DFT results

With r2SCAN, we obtain for intermetallic LaPd7 (Fm-3m) a density of states within about 0.4 eV of the Fermi energy of 1.014 states/eV per atom.
With PET-MAD-S 1.6+D3(BJ) (machine-learned potential), we obtain for Li2ZnSiS2Te2 (C2) an arithmetic mean of the Voigt and Reuss shear moduli of 20.45 GPa, an E_Hill of 52.68 GPa, an ω_max(Γ) of the simulation cell of 505.0 1/cm, a Voigt-Reuss-Hill Poisson ratio ν_VRH of 0.288, a longitudinal sound speed in the polycrystalline material of 4.206 km s⁻¹ and an aggregate shear-wave velocity VS of 2.295 km s⁻¹.
Calculations on a substitutional Ga impurity at the Cd site in ordered Mg0.75Cd0.25S (P-43m) (substitution level 1/8) with PBEsol yield a substitution energy E_sub of 1.13 eV.
With HSE06, we obtain for Mg2AgF5 (Cmcm) a calculated band gap Eg of 4.33 eV.
With PBEsol, we obtain for the neutral Y self-interstitial in yttrium scandium selenide (YScSe2) (P4/mmm) (32-site supercell, all Δμ = 0 relative to the elemental phases) (remark: doubtful: a label or description may not fit the structure that was computed) a formation enthalpy of 2.83 eV.
With PBEsol, we obtain for the (110) surface of ScCuSSe (C2/m) (10.7 Å film) a calculated min. direct gap of 1.254 eV.
With rev-vdW-DF2, we obtain for ordered Sn0.25Ge0.75SeS (P1) a conduction-band effective mass of 0.55 mₑ.
With LDA, we obtain for L10 AuCu (P4/mmm) (remark: doubtful) a mean Fermi velocity ⟨vF⟩ of 9.322 10⁵ m/s.
Calculations on a (010)-oriented surface of bismuth oxide (Bi2O3) (Pbcn) (10.4 Å thick) with r2SCAN yield an ionization potential of 5.02 eV.
With r²SCAN+D3(BJ)-ATM, we obtain for a neutral Pt-on-Sn antisite in intermetallic NbPt6Sn (P4/mmm) (32-site supercell, all Δμ = 0 relative to the elemental phases) a formation enthalpy of 0.52 eV.
With r2SCAN, we obtain for a (010)-oriented surface of potassium mercury telluride (K2HgTe2) (C2/m) (14.1 Å thick) an ionization potential of 4.90 eV.
Calculations on a neutral N vacancy defect (site 6 of 7) in InGa7N7As (Pm) (32 atoms/cell) with HISS yield a density of states within about 0.4 eV of the Fermi energy of 0.080 states/eV per atom.
Calculations on an AuSnSbTe3(010) slab (P21/m) (8.6 Å thick) with PBEsol yield a surface energy γ of 0.29 J m-2.
Calculations on a neutral Cl vacancy in Rb2ZrClBr5 (I4mm) (36-atom cell) with r²SCAN+D3(BJ) yield a net spin magnetic moment per cell of 1 μB and a max. atomic spin moment ms of 0.384 μB.
With PBEsol, we obtain for a neutral Ru vacancy defect (next to 2 Co, 4 Mo, 4 Rh and 2 Ru) in intermetallic MoRuRhCo (Pm) (32 atoms/cell) a density of states within about 0.4 eV of the Fermi energy of 0.862 states/eV per atom.
With LDA, we obtain for an ordered Cs0.2Rb0.8I(11-20) slab (R-3m) (10.4 Å thick) an EA of 2.24 eV.
With r2SCAN, we obtain for Ga substituting for Ge in Mg3Sc3CuGe2 (P31m) (1 in 6) a substitution energy E_sub of 0.54 eV.
Calculations on a neutral Nb vacancy in Hf3TiNbN5 (R3m) (40-atom cell, from the pure elements) with PBEsol (remark: doubtful) yield a formation enthalpy of 1.46 eV.
Calculations on ordered Hg0.5Zn0.5Te (I-42d) with r²SCAN+rVV10 yield a calculated band gap Eg of 0.59 eV.
Calculations on Ga2Te3Se2 (C2/m) with r²SCAN+D3(BJ) yield a conduction-band effective mass of 0.37 mₑ.
Calculations on a substitutional Bi impurity at the Ge site (site 2 of 3) in barium strontium germanide (BaSrGe3) (C2/c) (substitution level 1/18) with GAM yield a density of states within about 0.4 eV of the Fermi energy of 0.481 states/eV per atom.
Calculations on the (100) surface of HfZrAs2S2 (Imm2) (5.3 Å film) with r2SCAN yield a surface energy γ of 1.24 J m-2.
With r2SCAN, we obtain for a substitutional Se impurity at the P site in cerium ruthenium phosphide (CeRu2P2) (I4/mmm) (substitution level 1/10) a substitution energy E_sub of 1.40 eV.
With EV93, we obtain for Y2CuS2Te2O14 (P-1) a max. atomic spin moment ms of 0.641 μB.
Calculations on intermetallic CaMg6Zn6 (P6/mmm) with r2SCAN yield a density of states within about 0.4 eV of the Fermi energy of 0.296 states/eV per atom.
With r2SCAN, we obtain for a neutral Pd vacancy in PdZn5 (P-62m) (36-atom cell) a density of states within about 0.4 eV of the Fermi energy of 0.248 states/eV per atom.
With PET-OMAD-S (machine-learned potential), we obtain for a substitutional Zn impurity at the Al site in intermetallic CaGa3Al (I4mm) (substitution level 1/9) a substitution energy E_sub of -0.27 eV.
Calculations on the neutral O self-interstitial in cesium rubidium iridium oxide (CsRb2IrO4) (I-4m2) (32-site supercell, all Δμ = 0 relative to the elemental phases) with PBEsol yield a formation enthalpy of -0.60 eV.
With r2SCAN, we obtain for ordered PbCd3Se2Te0.5S1.5 (Fmm2) an average volume per atom of 30.8 Å³ per atom.
Calculations on a substitutional Zn impurity at the Cu site (site 1 of 2) in intermetallic Sc4CoCu3 (P4/mmm) (substitution level 1/12) with r²SCAN+rVV10 (remark: doubtful) yield a net spin magnetic moment per cell of 2.411 μB.
Calculations on a substitutional Ta impurity at the Ca site in calcium vanadium oxide (CaV2O6) (C2/m) (25% Ta doping) with HSE06 yield a net spin magnetic moment per cell of 3 μB.
With PBEsol+D3(BJ), we obtain for a neutral Cs vacancy defect (next to 6 H) in Cs5H4Br (C2/m) (30-site supercell, all Δμ = 0 relative to the elemental phases) (remark: doubtful: it includes the strain energy of another functional's geometry) a formation enthalpy of 2.97 eV.